First-principles data

Within DFT-LDA, InGa2Al2As5 in Cm is found to have a theoretical width of the largest electronic gap close to EF of 0.261 eV and a theoretical highest occupied to lowest unoccupied eigenvalue gap of 0.261 eV.
N_O (site 4 of 4) in BST50 in Cm, No. 8 (dopant: N, 16.7%) was studied in DFT (PBE), where its theoretical width of the largest electronic gap close to EF equals 0.967 eV and its theoretical highest occupied to lowest unoccupied eigenvalue gap equals 0.000 eV. Measurements on Ba0.5Sr0.5TiO3 (alloy, Pm-3m) find an optical gap of 3.05 eV (film, spin-coated at 5500 rpm on Si(100), annealed 850 C, reflectance Tauc plot).
antiperovskite Ca3PbO in Pm-3m was studied in HSEsol, where its theoretical width of the largest electronic gap close to EF equals 0.483 eV and its theoretical highest occupied to lowest unoccupied eigenvalue gap equals 0.483 eV.
A sheet of CrOCl was studied in HSE06 hybrid DFT, where its theoretical width of the largest electronic gap close to EF equals 3.418 eV, its theoretical highest occupied to lowest unoccupied eigenvalue gap equals 3.418 eV and its maximum local spin moment equals 2.917 Bohr magnetons.
Within DFT (PBE), a neutral Te vacancy in a sheet of SnPtTeSSe2 (36-atom cell) is found to have a theoretical width of the largest electronic gap close to EF of 0.527 eV and a theoretical highest occupied to lowest unoccupied eigenvalue gap of 0.527 eV.
Ge_Si in silica in I4/mcm, No. 140 (substituted fraction x = 1/8) was studied in HSE06@PBE, where its theoretical width of the largest electronic gap close to EF equals 6.246 eV and its theoretical highest occupied to lowest unoccupied eigenvalue gap equals 6.246 eV. Experimentally, undoped SiO2 (amorphous, fused silica) has a band gap of 9.0 eV (298 K).
Within MS2, neutral Vac_Zn in ordered Mg0.5Zn0.5O in P3m1, No. 156 (supercell of 36 atoms) is found to have a theoretical width of the largest electronic gap close to EF of 1.886 eV and a theoretical highest occupied to lowest unoccupied eigenvalue gap of 0.028 eV. Experimentally, Mg0.5Zn0.5O (alloy) has a band gap of 4.5 eV (film, metastable solid solution).
Within HSE06@PBE, CdInGaO4 in Imma, No. 74 is found to have a theoretical width of the largest electronic gap close to EF of 2.424 eV and a theoretical highest occupied to lowest unoccupied eigenvalue gap of 2.424 eV.
K6BiSbS8 in Cm was studied in HSE06@PBE (remark: doubtful), where its theoretical width of the largest electronic gap close to EF equals 2.249 eV.
Within DFT (PBEsol), a neutral S-on-Si antisite in tetragonal SiS2 in I-42d (24-atom cell) is found to have a theoretical width of the largest electronic gap close to EF of 0.883 eV and a theoretical highest occupied to lowest unoccupied eigenvalue gap of 0.883 eV.
A neutral O vacancy (site 2 of 6) in Pb3SnTi2O9 in P1 (45-atom cell) was studied in DFT (PBE), where its theoretical width of the largest electronic gap close to EF equals 2.052 eV and its theoretical highest occupied to lowest unoccupied eigenvalue gap equals 2.052 eV.
Al5P4As in R3m was studied in DFT (PBE), where its theoretical width of the largest electronic gap close to EF equals 1.341 eV and its theoretical highest occupied to lowest unoccupied eigenvalue gap equals 1.341 eV.
Within DFT (PBE), CdZn5O6 in P3m1 is found to have a theoretical width of the largest electronic gap close to EF of 0.214 eV and a theoretical highest occupied to lowest unoccupied eigenvalue gap of 0.214 eV.
Neutral In_Sc (site 2 of 2) in ordered Sc0.8In0.2N in R-3m, No. 166 (supercell of 30 atoms) was studied in WC, where its theoretical width of the largest electronic gap close to EF equals 0.620 eV and its theoretical highest occupied to lowest unoccupied eigenvalue gap equals 0.620 eV.
Hf_Th in half-Heusler ThPtSn (substituted fraction x = 1/8) was studied in HSEsol, where its theoretical width of the largest electronic gap close to EF equals 1.017 eV and its theoretical highest occupied to lowest unoccupied eigenvalue gap equals 1.017 eV.
Within r2SCAN meta-GGA, neutral Vac_N (next to 3 Si) in ZrSi5N8 in I-4, No. 82 (supercell of 28 atoms) is found to have a theoretical width of the largest electronic gap close to EF of 1.180 eV and a theoretical highest occupied to lowest unoccupied eigenvalue gap of 0.883 eV.